When a Sn-on-Mo substitution in molybdenum monophosphide (P3m1) (1 in 18) is calculated with PBEsol, the density of states N(E) averaged over approximately EF ± 0.4 eV is 0.435 states/eV per atom.
When a neutral Ag vacancy (site 1 of 2) in Ag2ZnAsS4 (I-4) (32-atom cell) is calculated with HSE12s, the density of states N(E) averaged over approximately EF ± 0.4 eV is 0.298 states/eV per atom.
We ran HISS on Zn4NiSc (Pmma) and found that its density of states N(E) averaged over approximately EF ± 0.4 eV is 0.357 states/eV per atom.
We ran optB88-vdW on an Ag-on-Nb substitution in Au2Nb (P6/mmm) (1 in 9) and found that its density of states N(E) averaged over approximately EF ± 0.4 eV is 0.421 states/eV per atom.
When an As-on-S substitution (site 4 of 5) in Re2Mo2S5Te3 (Pm) (1 in 10) is calculated with HSE12s, the density of states N(E) averaged over approximately EF ± 0.4 eV is 0.306 states/eV per atom.
We ran r2SCAN on a Co-on-Fe substitution in AlFeRu2 (R-3m) (1 in 8) and found that its density of states N(E) averaged over approximately EF ± 0.4 eV is 0.597 states/eV per atom, its spin polarization near the Fermi level is -11.92 %, its total spin moment per cell is 0.160 μ_B and its largest local magnetic moment (spin contribution) is 3.077 μ_B.
We ran r²SCAN+SOC on a Ta-on-Ti substitution in Pt7Ti (C2/m) (1 in 4) and found that its density of states N(E) averaged over approximately EF ± 0.4 eV is 0.779 states/eV per atom.
We ran OFR2 on ZnNi2Sc (P4/mmm) and found that its density of states N(E) averaged over approximately EF ± 0.4 eV is 0.442 states/eV per atom.